Computed values

Compound	Symmetry	System	Functional	Result
As1 Ca1 H1 Zn1	R-3m, #166	-	MACE-MPA-0 (machine-learned potential)	volume 18.2 Å³ per atom
Rh2 Ta1	I4_1/amd, #141	-	PET-OMat-S (machine-learned potential)	energy relative to the Pnma phase -5.88 meV per atom
germyl chloride	Cmc2_1, #36	at 2 GPa	vdW-DF-C09	calculated band gap 4.55 eV
Al5 As4 In1 P2	Cm, #8	lattice parameters set to InAl5P2Sb4 values	HSEsol	calculated band gap 1.22 eV
Au2 V1	Cmcm, #63	(010) plane strained biaxially by +3.6%, remaining dimensions unchanged	r2SCAN	net magnetization 0.00 Bohr magnetons per atom
Cu1 Pb1 S3 Y1	P2_1/m, #11	-	PET-MAD-S 1.6 (machine-learned potential)	volume 21.8 Å³ per atom
PtNiSi2	Pm	-0.8% biaxial strain in the (001) plane	SevenNet-l3i5 (machine-learned potential)	volume 13.6 Å³ per atom
C5 Si2 Ta2 W1	R3m, #160	-	PET-OMAD-S (machine-learned potential)	elastic tensor component C44 44.18 GPa; Poisson's ratio (Voigt–Reuss–Hill average) 0.345; vL (polycrystal) 5.937 km/s; transverse acoustic velocity vT in polycrystalline form 2.884 km/s; Debye temperature from elastic constants 418.2 K
C1 Fe1 La1 N1	P4/nmm, #129	at 15 GPa	r2SCAN	lattice parameter along the a axis 3.549 Å; cell parameter along the c axis 7.236 Å; density ρ 8.044 g/cm³; mean nearest-neighbour distance 1.855 Å; shortest bond length from Fe to its first coordination sphere 2.019 Å; maximum distance from Fe to its first-shell neighbors 2.019 Å
C1 Fe2 Ru1 Zn1	P4/mmm, #123	at 15 GPa	PBEsol	calculated band gap 0.00 eV
Ru1 Y1	Pm-3m, #221	-	HSE06	calculated band gap 0.00 eV
Al3 As4 In4 P3	R3m, #160	at 4.5 GPa	r2SCAN	lattice parameter along the a axis 4.043 Å; cell parameter along the c axis 69.55 Å; density ρ 4.721 g/cm³; mean nearest-neighbour distance 2.434 Å; average Al-site bond length (4 nearest neighbors) 2.422 Å
magnesium dichloride	-	nanosheet	TASK	directionally averaged hole effective mass (harmonic mean) 1.101 m_e
Al1 Co3 Ni1 Ta1	R3m, #160	-	EAM (force field)	lowest zone-center optical phonon frequency (negative if imaginary) 39.65 cm-1
TiBiO3	R-3c	-	PBEsol+U	DOS near EF (about ±0.2 eV) 0.315 states/eV per atom
ordered Hg0.6Zn0.4Se	Cm, #8	-	PET-OMat-S (machine-learned potential)	ΔEf -0.39 eV/atom